Computed values

trigonal Mo$_{3}$CsO$_{8}$ [P$\bar{3}$m1] by r²SCAN+U => conduction-band effective mass 2.60 m0
tetragonal Au$_{2}$LaGe$_{2}$ [I4/mmm] by DFT-r2SCAN => Fermi-level DOS including spin-orbit effects 0.28 per eV per atom
cubic Ga$_{12}$PdLa$_{4}$ [Im$\bar{3}$m] by DFT-r2SCAN => N(E$_{F}$) 0.26 per eV per atom
monoclinic ordered GeSe$_{0.25}$S$_{0.75}$ [Pm] by r²SCAN+rVV10 => pressure coefficient of the band gap dE_g/dP 13.0 meV/GPa, calculated volume deformation potential of the band gap a$_{V}$ -0.27 eV, calculated direct-gap volume deformation potential a$_{V}$ -0.12 eV, bulk modulus 21.0 GPa
cubic ZnRhZrSc [F$\bar{4}$3m] by DFT-r2SCAN => ε$_{1}$ at 633 nm -0.74, imaginary dielectric function ε$_{2}$(633 nm) 8.7
RbK3(SeO3)2 [P-3, no. 147] by DFT-HSE06 => calculated VBM–CBM gap 5.67 eV
tetragonal InPdTi$_{2}$ [P4/mmm] by DFT-r2SCAN => Bader volume averaged over Ti sites 12.4 Å3, Bader volume averaged over Pd sites 22.8 Å3, Bader volume averaged over In sites 21.4 Å3
Ba2SnOF6 [Cc] by DFT-r2SCAN => average volume per atom 16.0 A^3/atom
orthorhombic YSr$_{3}$Se$_{4}$ [Cmmm] by r²SCAN+rVV10 (remark: metallic, and in good metals electrons carry most of the heat) => K/G 1.55, longitudinal acoustic velocity 4.58 km s⁻¹, S-wave velocity V$_{S}$ 2.70 km s⁻¹, v$_{m}$ 2.99 km s⁻¹, Debye temperature (Θ$_{D}$) 292 K, amorphous limit of the lattice thermal conductivity 0.60 W m-1 K-1
rhombohedral Sc$_{8}$Sb$_{3}$PTe$_{4}$ [R$\bar{3}$m] by DFT-r2SCAN => electric field gradient V$_{zz}$ at Sb -0.44 ×10²¹ V/m², asymmetry parameter η of the Sb EFG tensor 0.26, Sb quadrupolar coupling constant C$_{Q}$ (absolute value) 5.78 MHz, highest nuclear quadrupole resonance frequency of antimony 1.71 MHz, electric field gradient V$_{zz}$ at P 0.31 ×10²¹ V/m², asymmetry parameter η of the P EFG tensor 0.00
rhombohedral Pt$_{4}$CsO$_{8}$ [R$\bar{3}$m] by DFT-r2SCAN => Fermi-level DOS including spin-orbit effects 0.54 per eV per atom
orthorhombic Sn$_{2}$Cs$_{3}$Br$_{4}$Cl$_{3}$ [Immm] by r²SCAN with spin–orbit coupling => magnitude of the valence-band spin splitting 0.00 meV, valence-band spin-splitting coefficient α 0.00 eV Å, magnitude of the conduction-band spin splitting 0.00 meV, linear spin-splitting coefficient of the conduction band 0.00 eV Å